First-principles data

amorphous InGaZnO4 of low density (5.24 g/cm³), Ga atom (bonded to 4 O; 3.33 Å from the defect) at an O vacancy holding one H (charge +1; as H on metal; the missing O was bonded to 1 In, 1 Ga and 1 Zn; nearest metals Zn at 1.8 Å, In at 2.0 Å, Ga at 2.8 Å, Zn at 3.0 Å and Zn at 3.3 Å) / DFT-r2SCAN (remark: not checked against measurements; a learned potential made the glass; the structure isn't a minimum in HSE06; without the cell's charged background, about 0.2 eV higher per unit of positive charge; with the core hole its sign may differ) / initial-state Ga 1s binding-energy shift (relative to its element's mean in the defect-free film): -0.27 eV / initial-state Ga 1s binding-energy shift (relative to the same atom without the defect): 0.02 eV